First-principles data

When LiLa$_{2}$TaS$_{4}$O$_{2}$ (P1) is calculated with vdW-DF2, the cell volume per atom is 21.5 Å3/atom.